First-principles data

At the optB86b-vdW level, the neutral As vacancy (V(As)) in tetragonal ZrCuSiAs (P4/nmm, tetragonal) (periodic cell with 32 atoms) shows a density of electronic states g(E) within roughly 0.4 eV on either side of the Fermi level of 0.236 states/eV per atom. At the DFT (PBEsol) level, tetragonal RuRh (P4/mmm, tetragonal) shows a density of electronic states g(E) within roughly 0.4 eV on either side of the Fermi level of 1.081 states/eV per atom, a G_VRH of 200.8 GPa, a Hill-averaged Young's modulus of 499.1 GPa, a VRH Poisson's ratio of 0.243, a vL (polycrystal) of 6.839 km/s and a polycrystalline transverse sound velocity of 3.987 km/s. According to SCAN, the neutral Si vacancy (V(Si)) (site 1 of 5) in trigonal CSi5 (P3m1, trigonal) (periodic cell with 24 atoms) (remark: doubtful) has a density of electronic states g(E) within roughly 0.4 eV on either side of the Fermi level of 0.222 states/eV per atom. At the DFT (PBE) level, the neutral Sb vacancy (V(Sb)) (site 2 of 2) in monoclinic AgAlSb4O12 (P2/m, monoclinic) (periodic cell with 36 atoms) (remark: doubtful) shows a density of electronic states g(E) within roughly 0.4 eV on either side of the Fermi level of 0.479 states/eV per atom. According to SCAN, Hf incorporated on the Nb sublattice (Hf(Nb)) (3-fold site) in Nb4AlC3 MAX phase (x_Hf = 12.5%) has a density of electronic states g(E) within roughly 0.4 eV on either side of the Fermi level of 0.234 states/eV per atom. According to DFT (PBEsol), W substituting for Ta (6-fold site) in Ta3AlC2 (P63/mmc) (1 in 24) has a density of electronic states g(E) within roughly 0.4 eV on either side of the Fermi level of 0.216 states/eV per atom. At the r²SCAN+SOC level, monoclinic Ti5SnN6 (C2/m, monoclinic) shows a density of electronic states g(E) within roughly 0.4 eV on either side of the Fermi level of 0.456 states/eV per atom. According to PBE+D3(BJ), orthorhombic ordered Sn1.5Si1.5Ge2C (Pmm2, orthorhombic) has a density of electronic states g(E) within roughly 0.4 eV on either side of the Fermi level of 0.149 states/eV per atom. According to DFT (PBEsol), Si substituting for N in InBNSb (P3m1) (under -1.2% of biaxial strain in the (0001) plane (on the ordered crystal's own axes), 25% Si) has a density of electronic states g(E) within roughly 0.4 eV on either side of the Fermi level of 0.180 states/eV per atom. At the DFT (LDA) level, a neutral Si-on-Ge antisite defect (Si(Ge)) in rhombohedral ordered Ge0.25Si0.75 (R-3m, rhombohedral) (periodic cell with 32 atoms) shows a density of electronic states g(E) within roughly 0.4 eV on either side of the Fermi level of 0.455 states/eV per atom. According to MS2, a neutral Nb-on-Al antisite (next to 8 Al, 2 Nb and 2 W) in NbWAl6 (P4/mmm) (32-atom cell) has a density of electronic states g(E) within roughly 0.4 eV on either side of the Fermi level of 0.401 states/eV per atom. According to DFT (PBEsol), a neutral Cu vacancy in Zr4CuHg (P4/mmm) (24-atom cell) has a density of electronic states g(E) within roughly 0.4 eV on either side of the Fermi level of 0.855 states/eV per atom.